First-principles data

When Ga$_6$PN$_5$ in Cm is calculated with GGA-PBEsol, the mean separation ⟨d⟩ between phosphorus and its 4 closest neighbors is 2.151 angstrom and the mean separation ⟨d⟩ between nitrogen and its 4 closest neighbors is 1.898 angstrom.
When Ga$_4$Al$_2$SbP$_2$N$_3$ in Pm is calculated with GGA-PBEsol, the mean separation ⟨d⟩ between phosphorus and its 4 closest neighbors is 2.330 angstrom and the mean separation ⟨d⟩ between antimony and its 4 closest neighbors is 2.560 angstrom.
When ordered InAs$_{0.75}$P$_{0.25}$ in Cm is calculated with GGA-PBE, the mean separation ⟨d⟩ between phosphorus and its 4 closest neighbors is 2.605 angstrom and the mean separation ⟨d⟩ between arsenic and its 4 closest neighbors is 2.663 angstrom.
When Al$_5$SbPAs$_3$ in Cm is calculated with GGA-PBEsol, the mean separation ⟨d⟩ between phosphorus and its 4 closest neighbors is 2.401 angstrom and the mean separation ⟨d⟩ between antimony and its 4 closest neighbors is 2.624 angstrom.
When In$_4$Ga$_4$As$_3$P$_5$ in Amm2 is calculated with r²SCAN, the mean separation ⟨d⟩ between phosphorus and its 4 closest neighbors is 2.485 angstrom.
When magnesium metaphosphate (MgP$_2$O$_6$) in C2/m is calculated with LDA, the mean separation ⟨d⟩ between phosphorus and its 4 closest neighbors is 1.617 angstrom.
We ran GGA-PBEsol on Al$_4$SbPAs$_2$ in Pm and found that its mean separation ⟨d⟩ between phosphorus and its 4 closest neighbors is 2.407 angstrom and its mean separation ⟨d⟩ between antimony and its 4 closest neighbors is 2.619 angstrom.
When In$_2$AlN$_2$P in Cm is calculated with r²SCAN, the mean separation ⟨d⟩ between phosphorus and its 4 closest neighbors is 2.373 angstrom.
When In2VPO8 in Amm2 is calculated with GGA-PBEsol, the mean separation ⟨d⟩ between phosphorus and its 4 closest neighbors is 1.558 angstrom.
When Al$_6$Sb$_5$P in Cm is calculated with GGA-PBE, the mean separation ⟨d⟩ between phosphorus and its 4 closest neighbors is 2.441 angstrom and the mean separation ⟨d⟩ between antimony and its 4 closest neighbors is 2.688 angstrom.